Calculations on the reaction NH3(g) + H* → NH2* + H2(g) (exchange with a surface group; the two bonds swap partners) at a surface Si atom on 4H-SiC(0001):H (0.98 nm² cell) with r2SCAN+rVV10 yield a transition-state interatomic distance of the N–Si bond made in the reaction of 1.84 Å, a TS distance between the two H atoms that become bonded of 1.13 Å, a d(N–H) at the TS (bond cleaved) of 1.17 Å, a d(Si–H) at the TS (bond cleaved) of 2.46 Å and a lower bound on the imaginary vibrational wavenumber of the transition state of 706 cm^-1.